DFT results

Within PBEsol, the open step edge parallel to [11-2] between (111) terraces of Co in Fm-3m (8-fold coordinated Co atom (neighbors within 2.94 Å) on the stepped (243) surface with 7.3 Å wide terraces and unreconstructed single-layer steps) is found to have an outward relaxation perpendicular to the vicinal surface relative to the bulk-terminated position of -0.08 angstrom, an average bond length change relative to bulk of -1.6 %, an occupied d-band center relative to the Fermi level of -2.03 eV and a local magnetic moment of 1.74 μ_B.